MoO$_3$ (P6/mmm, no. 191) was studied in r²SCAN, where its arithmetic mean of the Voigt and Reuss shear moduli equals 111.7 GPa, its modulus of elasticity (Hill average) equals 276.7 GPa, its stiffness matrix element C11 equals 369.3 GPa, its stiffness matrix element C12 equals 85.66 GPa, its stiffness matrix element C13 equals 36.79 GPa and its stiffness matrix element C33 equals 544.2 GPa.

Within PET-OMat-S (machine-learned potential), Fe$_2$Co$_3$Cu$_3$ (P4mm, no. 99) is found to have an arithmetic mean of the Voigt and Reuss shear moduli of 64.41 GPa, a modulus of elasticity (Hill average) of 168.4 GPa, a stiffness matrix element C11 of 195.3 GPa, a stiffness matrix element C12 of 117.4 GPa, a stiffness matrix element C13 of 128.2 GPa and a stiffness matrix element C33 of 174.5 GPa.

Within PET-MAD-S 1.6 (machine-learned potential), Ga$_5$PN$_3$As (Cm, no. 8) is found to have an arithmetic mean of the Voigt and Reuss shear moduli of 68.39 GPa, a modulus of elasticity (Hill average) of 172.8 GPa, a highest Γ-point phonon frequency of the simulation cell of 597.8 cm^-1, a mixing enthalpy with respect to Cm Ga$_5$P$_4$As and Cm Ga$_5$N$_4$As of 101.2 meV atom⁻¹, a Poisson's ratio (Hill) of 0.264 and a Vickers hardness (empirical model) of 10.33 GPa.

Pb2TeS (P4/mmm) was studied in GGA-PBE, where its arithmetic mean of the Voigt and Reuss shear moduli equals 25.84 GPa, its modulus of elasticity (Hill average) equals 64.77 GPa, its mixing enthalpy with respect to Fm$\bar{3}$m PbS and Fm$\bar{3}$m PbTe equals 85.14 meV atom⁻¹, its Poisson's ratio (Hill) equals 0.253, its longitudinal sound speed in the polycrystalline material equals 3.222 km s⁻¹ and its shear sound speed (polycrystalline) equals 1.853 km s⁻¹.

Li$_4$Zn$_4$As$_3$P (P$\bar{4}$3m, no. 215) was studied in PET-OMAD-S (machine-learned potential), where its arithmetic mean of the Voigt and Reuss shear moduli equals 44.05 GPa, its modulus of elasticity (Hill average) equals 106.5 GPa, its highest Γ-point phonon frequency of the simulation cell equals 380.4 cm^-1, its mixing enthalpy with respect to F$\bar{4}$3m LiZnAs and F$\bar{4}$3m LiZnP equals 3.407 meV atom⁻¹, its Poisson's ratio (Hill) equals 0.209 and its longitudinal sound speed in the polycrystalline material equals 5.117 km s⁻¹.

NiSeS (P21/c) was studied in PET-OMat-S (machine-learned potential), where its arithmetic mean of the Voigt and Reuss shear moduli equals 37.11 GPa and its modulus of elasticity (Hill average) equals 97.53 GPa.

GaAl$_2$AsSb$_2$ (P3m1, no. 156) was studied in GGA-PBE, where its arithmetic mean of the Voigt and Reuss shear moduli equals 31.37 GPa, its modulus of elasticity (Hill average) equals 78.34 GPa, its stiffness matrix element C11 equals 98.23 GPa, its stiffness matrix element C12 equals 31.80 GPa, its stiffness matrix element C13 equals 25.26 GPa and its stiffness matrix element C33 equals 106.5 GPa.

Ti3Co2PdGe3 (Amm2) was studied in SevenNet-0 (machine-learned potential), where its arithmetic mean of the Voigt and Reuss shear moduli equals 39.30 GPa, its modulus of elasticity (Hill average) equals 108.3 GPa, its highest Γ-point phonon frequency of the simulation cell equals 254.3 cm^-1, its mixing enthalpy with respect to P31m TiPdGe and P31m TiCoGe equals -0.857 meV atom⁻¹, its Poisson's ratio (Hill) equals 0.378 and its longitudinal sound speed in the polycrystalline material equals 5.167 km s⁻¹.

Within PET-OMat-S (machine-learned potential), Sn$_3$CSi$_{12}$ (P3m1, no. 156) is found to have an arithmetic mean of the Voigt and Reuss shear moduli of 44.43 GPa, a modulus of elasticity (Hill average) of 112.1 GPa, a stiffness matrix element C11 of 138.3 GPa, a stiffness matrix element C12 of 57.02 GPa, a stiffness matrix element C13 of 36.71 GPa and a stiffness matrix element C33 of 167.6 GPa.

Sc$_2$AlN$_3$ (P2/m, no. 10) was studied in SevenNet-l3i5 (machine-learned potential), where its arithmetic mean of the Voigt and Reuss shear moduli equals 126.6 GPa, its modulus of elasticity (Hill average) equals 313.6 GPa and its Poisson's ratio (Hill) equals 0.239.

Within PET-MAD-S 1.6 (machine-learned potential), BaCaGa4P4 (P-3m1) is found to have an arithmetic mean of the Voigt and Reuss shear moduli of 50.38 GPa, a modulus of elasticity (Hill average) of 119.0 GPa, a stiffness matrix element C11 of 129.7 GPa, a stiffness matrix element C12 of 31.45 GPa, a stiffness matrix element C13 of 28.90 GPa and a stiffness matrix element C33 of 120.9 GPa.

Al$_4$In$_4$Te$_2$Se$_3$S$_3$ (P3m1, no. 156) was studied in MACE-MPA-0+D3(BJ) (machine-learned potential), where its arithmetic mean of the Voigt and Reuss shear moduli equals 16.19 GPa, its modulus of elasticity (Hill average) equals 41.24 GPa, its stiffness matrix element C11 equals 64.22 GPa, its stiffness matrix element C12 equals 24.79 GPa, its stiffness matrix element C13 equals 13.80 GPa and its stiffness matrix element C33 equals 46.64 GPa.

Ca$_2$Mg$_4$AsBi$_3$ (P3m1, no. 156) was studied in PET-OMat-S (machine-learned potential), where its arithmetic mean of the Voigt and Reuss shear moduli equals 22.70 GPa, its modulus of elasticity (Hill average) equals 56.92 GPa, its stiffness matrix element C11 equals 70.00 GPa, its stiffness matrix element C12 equals 27.63 GPa, its stiffness matrix element C13 equals 22.66 GPa and its stiffness matrix element C33 equals 62.04 GPa.

CoPt$_3$Pd$_8$Ni$_4$ (R3m, no. 160) was studied in EAM (force field), where its arithmetic mean of the Voigt and Reuss shear moduli equals 57.58 GPa, its modulus of elasticity (Hill average) equals 157.8 GPa, its stiffness matrix element C11 equals 300.0 GPa, its stiffness matrix element C12 equals 166.6 GPa, its stiffness matrix element C13 equals 149.0 GPa and its stiffness matrix element C33 equals 294.2 GPa.

ZnO (F$\bar{4}$3m, no. 216) was studied in GGA-PBEsol, where its arithmetic mean of the Voigt and Reuss shear moduli equals 38.84 GPa, its modulus of elasticity (Hill average) equals 107.0 GPa, its stiffness matrix element C11 equals 169.8 GPa, its stiffness matrix element C12 equals 133.0 GPa, its stiffness matrix element C44 equals 63.63 GPa and its Poisson's ratio (Hill) equals 0.377. As measured, ZnO (P63mc) has a shear modulus of 44.2 GPa and a Young's modulus of 123.5 GPa (ceramic, pore-free). As measured, ZnO (wurtzite, P63mc) has a Poisson's ratio of 0.35 (Voigt average from measured single-crystal stiffnesses).

Within PET-MAD-S 1.6+D3(BJ) (machine-learned potential), CaMg$_3$Cl$_8$ (C2/m, no. 12) is found to have an arithmetic mean of the Voigt and Reuss shear moduli of 14.13 GPa, a modulus of elasticity (Hill average) of 35.37 GPa, a highest Γ-point phonon frequency of the simulation cell of 346.2 cm^-1, a mixing enthalpy with respect to P$\bar{3}$m1 MgCl$_2$ and P$\bar{3}$m1 CaCl$_2$ of 17.10 meV atom⁻¹ and a Poisson's ratio (Hill) of 0.252.